{"formula": "MgAs2Te4", "sg": "R-3m", "xc": "r2SCAN+rVV10", "field gradient Vzz (Mg) [×10²¹ V/m²]": -0.22, "field gradient's asymmetry (Mg)": 0.00, "quadrupole coupling size (Mg) [MHz]": 1.07, "highest NQR line (Mg) [MHz]": 0.322, "field gradient Vzz (As) [×10²¹ V/m²]": 0.31, "field gradient's asymmetry (As)": 0.00}
{"formula": "Na2Li8U11W2O44", "sg": "P-1", "xc": "DFT-r2SCAN", "field gradient Vzz (Na) [×10²¹ V/m²]": -0.83, "field gradient's asymmetry (Na)": 0.34, "quadrupole coupling size (Na) [MHz]": 2.08, "highest NQR line (Na) [MHz]": 1.06, "field gradient Vzz (W) [×10²¹ V/m²]": 42.6, "field gradient's asymmetry (W)": 0.25}